{"compound": "β-Si3N4(10-10) surface with 4.5 NH2 groups and 4.5 NH groups per nm²", "system": "etch step (*N)3Si(NH2) + HF(g) → (*N)2SiF(NH2) + *NH (HF breaking the Si-N back bond), 1.32 nm² supercell", "method": "r2SCAN+rVV10", "remark": "charges from the smooth valence density", "transition-state Bader charge q of the reacting nitrogen atom [e]": -2.12, "transition-state Bader charge q of the reacting silicon atom [e]": 3.03, "transition-state Bader charge q of the reacting fluorine atom [e]": -0.82, "transition-state Bader charge q of the reacting hydrogen atom [e]": 0.57}
{"compound": "clean (11-20) surface of GaN", "system": "reaction Mg(C5H5)2(g) → MgC5H5* + C5H5* (dissociative adsorption; MgC5H5 goes to the Ga atom and C5H5 to the N atom) at two top atoms that face each other across a trough (bare Ga and bare N), surface cell area 1.14 nm²", "method": "r2SCAN+rVV10", "remark": "crowded by its periodic images; the saddle covers only a later part of the step", "transition-state Bader charge of the reacting N atom [e]": -1.39, "transition-state Bader charge of the reacting Ga atom [e]": 1.53, "transition-state Bader charge of the reacting Mg atom [e]": 1.70}